rev-vdW-DF2//r2SCAN+rVV10 predicts that bis(ethylcyclopentadienyl)ruthenium adsorbed on a full inhibitor layer of (dimethylamino)trimethylsilane (bound by SiMe3(NMe2) + H* → SiC3H9* + C2H7N; 2.8 per nm²), less one molecule per cell, on Cu2O(100) with 5.6 bridging OH per nm² (a model of copper's native oxide) (1.43 nm² cell) (remark: not checked against measurements) has a molecular adsorption energy (negative if bound) of -0.73 eV. ωB97M-V//r2SCAN+rVV10 gives dicarbonyl(methylcyclopentadienyl)(nitrosyl)molybdenum adsorbed on model SiOCH: methylated a-SiO₂, 2.8 Si-CH₃ nm⁻², 1.4 OH nm⁻² (A = 1.45 nm² per cell) (remark: not checked against measurements; one patch of a glass that a learned potential made; the slab may have a lower form) a molecular adsorption energy (negative if bound) of -0.93 eV.